Within LAK on r2SCAN geometries, a Ga atom (bonded to 4 O; 2.68 Å from the defect) at an O vacancy holding two H (charge +2; as one H on metal and a hydroxyl; the missing O was bonded to 2 Ga and 1 Zn; nearest metals Ga at 1.8 Å, Zn at 2.0 Å, Ga at 2.7 Å, Zn at 3.1 Å and Zn at 3.6 Å) in a-InGaZnO₄ (low density, 5.24 g/cc) (remark: such values missed their lab check; a learned potential made the glass) is found to have a C_Q(⁷¹Ga) of 30.9 MHz.
A Ga atom (bonded to 4 O at 1.85 to 1.89 Å) in Ga₂O₃ in the amorphous state (sample 3, generated by quenching, no defect introduced) was studied in r2SCAN with semicore states (remark: such values missed their lab check; a learned potential made the glass), where its C_Q(⁷¹Ga) equals 2.2 MHz.
A Ga atom (bonded to 4 O; 3.23 Å from the defect) at interstitial H (charge +1; as a hydroxyl; nearest metals In at 2.5 Å, In at 2.7 Å, In at 2.7 Å, In at 2.9 Å and In at 3.0 Å) in amorphous In-Ga oxide (In:Ga = 3:1) was studied in r2SCAN (remark: such values missed their lab check; a learned potential made the glass; includes a lasting rearrangement of the glass), where its C_Q(⁷¹Ga) equals 19.0 MHz and its asymmetry parameter η of the electric field gradient tensor equals 0.57.
A Ga atom (with a share of the trapped electrons; neighbours O at 1.84, 1.92 and 1.94 Å; nearest metal Ga at 2.47 Å; 1.61 Å from the defect) at an O vacancy (charge 0; the missing O was bonded to 3 Ga; nearest metals Ga at 1.6 Å, Ga at 1.6 Å, Ga at 2.4 Å, Ga at 3.2 Å and Zn at 3.4 Å) in amorphous In-Ga-Zn oxide (In:Ga:Zn = 1:2:1) was studied in r2SCAN (remark: such values missed their lab check; a learned potential made the glass; the sign means little, as η is near 1), where its C_Q(⁷¹Ga) equals -18.5 MHz and its asymmetry parameter η of the electric field gradient tensor equals 0.90.